Computed values

Q: What does DFT-HSE06 give for Si on Y's site next to a vacancy of Y in cubic Y2O3 in Ia-3 (charge -1, spin 1/2, on the Y site with 6 O at a mean 2.28 Å and the Y site with 6 O at a mean 2.28 Å, about C1 symmetry, nucleus: Y with 6 O at 2.24 to 2.33 Å, 4.96 Å from the atom with the most spin) (remark: this charge is never the stable one; the isotropic part lacks core polarization)?
A: The isotropic ⁸⁹Y hyperfine coupling a is -1.05 MHz and the axial ⁸⁹Y hyperfine coupling b (A∥ = a + 2b) is -0.41 MHz.